Computed values

tetragonal Mg4La intermetallic [I4/m, tetragonal] by GGA-PBEsol -> density of states within about 0.2 eV of the Fermi level 0.493 states/eV per atom, shear modulus (Hill average) 21.51 GPa, Young's modulus (Hill average) 54.03 GPa, elastic constant C11 64.98 GPa, elastic constant C12 26.38 GPa, elastic constant C13 17.65 GPa
HfSi [Fm-3m] by r²SCAN -> electron-phonon coupling constant λ 0.212, electrons' mean free path at 300 K 11.46 nm